amorphous SiO2 with a surface F coverage of 4.1 nm⁻², etch step (*O)3SiF + FNO(g) → (*O)2SiF2 + *ONO (FNO breaking the Si-O back bond), at the Si that starts bonded to F at 1.56, O at 1.61, O at 1.62 and O at 1.64 Å, whose 1.64 Å bond breaks, 1.45 nm² cell by transition-state theory on HSE06-D3(BJ)//r2SCAN+rVV10 (remark: r2SCAN+rVV10 missed its lab check on barriers; a lower path may exist; one patch of a glass that a learned potential made; one site of one small amorphous model; the surface is metastable, as it has a lower form) => decadic logarithm of the barrier-crossing frequency per vacant site in s⁻¹ from the gas at 1 Torr and 25 °C -8.8, decadic logarithm of the barrier-crossing frequency per vacant site in s⁻¹ from the gas at 1 Torr and 250 °C -4.5, decadic logarithm of the barrier-crossing frequency per vacant site in s⁻¹ from the gas at 1 Torr and 600 °C -2.0, base-10 logarithm of the first-order rate constant in s⁻¹ for reaction of the adsorbed reactant at 25 °C -0.3, base-10 logarithm of the first-order rate constant in s⁻¹ for reaction of the adsorbed reactant at 250 °C 5.1
H-covered Si(111), reaction GeH3SiH3(g) + H* → GeH3* + SiH4(g) (exchange with a surface group; the molecule's Ge atom gives one of its own H atoms to the leaving group, and takes the surface's) at a surface Si atom, 1.15 nm² cell by transition-state theory on HSE06-D3(BJ)//r2SCAN+rVV10 (remark: not checked against measurements) => log10 of the number of barrier crossings per second per free site from the gas at 1 Torr and 400 °C -6.1, log10 of the number of barrier crossings per second per free site from the gas at 1 Torr and 600 °C -3.9, log10 of the number of barrier crossings per second per free site from the gas at 1 Torr and 800 °C -2.5, log10 of the number of barrier crossings per second per free site from the gas at 1 Torr and 1000 °C -1.6, log10 of the first-order rate constant in s⁻¹ for barrier crossing from the adsorbed state at 400 °C 2.0, log10 of the first-order rate constant in s⁻¹ for barrier crossing from the adsorbed state at 600 °C 4.5
(0001)-oriented beta-Si3N4 with surface concentrations of 6.0 NH2/nm2 and 6.0 NH/nm2, reaction N-SiH2(NEt2)* + N2H4 → N-SiH2(NHNH2)* + HNEt2 (co-reactant's ligand exchange; following N-H* + SiH2(NEt2)2 → N-SiH2(NEt2)* + HNEt2; the grafted Si is bonded to one NH of the surface), 1.50 nm² cell by transition-state theory on HSE06-D3(BJ)//r2SCAN+rVV10 with a ωB97M-V cluster correction (remark: r2SCAN+rVV10 missed its lab check on barriers) => log10 of the number of barrier crossings per second per free site from the gas at 1 Torr and 100 °C -13.6, log10 of the number of barrier crossings per second per free site from the gas at 1 Torr and 200 °C -10.3, log10 of the number of barrier crossings per second per free site from the gas at 1 Torr and 300 °C -8.2, log10 of the number of barrier crossings per second per free site from the gas at 1 Torr and 400 °C -6.7, log10 of the first-order rate constant in s⁻¹ for barrier crossing from the adsorbed state at 100 °C -8.0, log10 of the first-order rate constant in s⁻¹ for barrier crossing from the adsorbed state at 200 °C -3.7
Ge(100)-(2×1):F with one F per dimer atom, etch step (*Ge)2(*GeF)GeF + H2O(g) → (*Ge)2(*GeF)Ge(OH) + HF(g) (H2O replacing F), 1.28 nm² cell by transition-state theory on r2SCAN+rVV10 (remark: this method missed its lab check on barriers; the products lie above the transition state) => decadic logarithm of the barrier-crossing frequency per vacant site in s⁻¹ from the gas at 1 Torr and 250 °C 2.2, decadic logarithm of the barrier-crossing frequency per vacant site in s⁻¹ from the gas at 1 Torr and 600 °C 2.1, base-10 logarithm of the first-order rate constant in s⁻¹ for reaction of the adsorbed reactant at 25 °C 0.9, base-10 logarithm of the first-order rate constant in s⁻¹ for reaction of the adsorbed reactant at 250 °C 5.6, base-10 logarithm of the first-order rate constant in s⁻¹ for reaction of the adsorbed reactant at 600 °C 8.0